First-principles data

Formula	Space group	System	Theory	Result
ordered Cd0.25Mg0.25Zn0.5S0.5Se0.5	P2	-	PBEsol	formation energy per atom -0.82 eV per atom
AlGaInP3	P3m1	(11-20)-oriented surface, 6.0 Å film	PBE	calculated band-gap energy 0.67 eV
VMnO4	Pmn21	(100)-oriented surface, 4.3 Å film	PBE	electron affinity χ 6.00 eV
ordered Sn0.5Si3.5GeC3	Pm	Fe_Si (site 6 of 7), 14.3% Fe	r²SCAN+rVV10	electronic DOS in a window of about ±0.4 eV centered on the Fermi energy 0.131 states/eV per atom; spin polarization near the Fermi level 8.94 %
LaAlTe3	I-4m2	(100) surface, 4.4 Å film	PBE+D3(BJ)	ionization energy 4.56 eV
HgCd2Te3	P3m1	Ga_Cd (site 2 of 2), 12.5% Ga	PBEsol	lattice parameter along the a axis 4.611 angstrom; c lattice constant 11.18 angstrom; average nearest-neighbor distance at the 4-coordinate dopant site 2.741 angstrom; relative change in volume per atom -0.114 %
ordered InGa0.5Al0.5O3	R3	Va_Ga^0, 40-atom cell	PBE	total magnetization of the cell 2.999 Bohr magnetons; largest single-site spin moment (m_max) 0.410 Bohr magnetons
cesium hexafluoroarsenate (CsAsF6)	R-3	(11-20)-oriented surface, 7.4 Å film	r2SCAN	calculated smallest direct gap 6.722 eV
GaIn2YN4	Cm	(010)-oriented surface, 5.4 Å film	r2SCAN	ionization energy 4.55 eV
PbSnCGe	R3m	-	PBEsol	calculated density 7.714 g/cm³; mean nearest-neighbor separation 2.345 angstrom; mean nearest-neighbour (NN) separation for lead 2.360 angstrom; mean nearest-neighbour (NN) separation for tin 2.126 angstrom
ScNbCo2Sb2	R3m	(11-20) surface, 6.3 Å film	LDA	work function 4.37 eV
ZrCe2S6	P-3m1	La_Ce, 1 in 8	PBEsol	calculated electronic gap between occupied and empty levels 0.000 eV